{"compound": "AuAs2F12", "space_group": "P-1", "system": "substitutional O on the F site (site 5 of 6), substituted fraction x = 1/24", "method": "OFR2", "remark": "doubtful: it includes the strain energy of another functional's geometry", "energy of substitution [eV]": 1.49}
{"compound": "CdIn2GeAs4", "space_group": "I-42m", "system": "(100) surface, 9.0 Å film", "method": "DFT-HSE06", "CBM depth below vacuum [eV]": 4.26}
{"compound": "WMoS2Se2", "system": "substitutional Cl on the S site (next to 2 Mo and 1 W) in a sheet, substituted fraction x = 1/12", "method": "r2SCAN+rVV10", "remark": "doubtful", "work function φ [eV]": 3.74}
{"compound": "Hf2Ni9As", "space_group": "P4/mmm", "system": "Bi substituting for As, 1 in 4", "method": "DFT-PBEsol", "N(E) within ~0.4 eV of EF [states/eV per atom]": 0.426}